Simulation summary

[PBE] InAgTe2 (P-421m), (100) surface, 11.0 Å film: ionization potential = 5.1 eV
[PBE] ordered PbS₀.₈Se₀.₂(100) surface (C2/m, #12), 12.3 Å thick film: mean distance to the nearest neighbour = 2.798 Å, distance between the film's outermost nuclei = 10.92 Å, shortest distance between two atoms = 2.704 Å
[PBEsol] AlFe(110) surface (Pm3̄m, #221), 10.1 Å thick film: density of states within about 0.2 eV of the Fermi level = 1.010 states/eV per atom, spin polarisation near the Fermi level = -54.77 %, largest spin moment on one atom = 1.851 μB
[SevenNet-l3i5 (machine-learned potential)] In₂PdAg₅Au₂ (Pm, #6): bulk modulus = 84 GPa
[PBE] 6H-ZnS(101̄0) surface, 4.4 Å thick film: ionization potential = 5.0 eV [expt.: ZnS (phase not stated): ionisation energy 7.5 eV (photothreshold)]
[PBE] Ti3CN2 (I4/mmm), (001) surface, 12.7 Å film: density of states within about 0.2 eV of the Fermi level = 0.355 states/eV per atom
[rev-vdW-DF2] WNbS₂Se₂ (P6̄m2, #187), F on the S site, substitution level 1/8: density of states within about 0.4 eV of the Fermi level = 0.332 states/eV per atom
[r2SCAN] Ga₃Ti, slab model of the (100) surface, thickness of about 8 Å, with substitution of the outermost Ga by Ge: work function = 4.3 eV